Computed values

Compound & Symmetry & Theory & Result \\
\hline
WLaC$_{2}$ & Pnma & r2SCAN & ε$_{1}$ at 633 nm 4.4; Im(ε) at 633 nm 15 \\
potassium uranate & Pbam & HSE06 & calculated VBM–CBM gap 4.0 eV \\
CeY2Pb7 & Cmmm & r2SCAN & saturation magnetisation μ_0M_s 0.041 T; spin polarization ratio at the Fermi level 11 % \\
Al$_{9}$Ag$_{4}$Sc$_{11}$ & Cmmm & r2SCAN & average Bader charge of Sc 1.39 e; average Bader charge of Ag -1.69 e; average Bader charge of Al -0.95 e \\
Ga$_{2}$InBa$_{2}$As$_{4}$ & C2/m & r²SCAN+rVV10 & absorptive part of the interband relative permittivity at 0.5 eV 8.6; absorptive part of the interband relative permittivity at 0.75 eV 11; absorptive part of the interband relative permittivity at 1 eV 9.9; absorptive part of the interband relative permittivity at 1.25 eV 9.2; absorptive part of the interband relative permittivity at 1.5 eV 5.1; absorptive part of the interband relative permittivity at 2 eV 7.2 \\
iron(III) hydrogen pyrophosphate & P2$_{1}$/c & r²SCAN+U & average Bader charge of Fe 2.08 e; average Bader charge of H 0.68 e; average Bader charge of P 3.90 e; average Bader charge of O -1.51 e \\
CuSeS & Pmn21 & r2SCAN & d$_{NN}$(Se–S) 2.19 Å; d$_{NN}$(Cu–S) 2.41 Å \\
InSc$_{3}$O & Cm & r2SCAN & magnetic moment 0.1 Bohr magnetons per atom \\
nickel fluorosilicate & P-31c & r²SCAN+U & site-averaged Ni spin moment (incl. induced contributions) 2 Bohr magnetons \\
In$_{6}$Y$_{5}$Sr & Immm & r2SCAN & mean imaginary dielectric constant ε₂ due to interband transitions at wavelengths of 800 to 2500 nm 28 \\
Cs3Be2Br8 & R-3m & HSE06 & calculated band gap in one spin channel 6.19 eV \\
TlK$_{2}$Rb$_{3}$Cl$_{6}$ & C2/m & r²SCAN+rVV10 & splitting of the top two valence bands 0.86 eV \\
Sn$_{2}$Cu$_{4}$Y$_{3}$Si$_{2}$ & Immm & r2SCAN & average Bader charge of Y 1.66 e; average Bader charge of Cu -0.45 e; average Bader charge of Sn -0.57 e; average Bader charge of Si -1.02 e \\
RhFeV$_{2}$ & P4/mmm & r2SCAN & width of the hyperbolic frequency range 0.00 eV; mean imaginary dielectric constant ε₂ due to interband transitions at wavelengths of 800 to 2500 nm 44 \\
AmYbBa$_{2}$O$_{6}$ & C2/m & r2SCAN & average volume per atom 16 Å³/atom \\
Ce4S3Cl & Cmmm & r2SCAN & average volume per atom 24 Å³/atom \\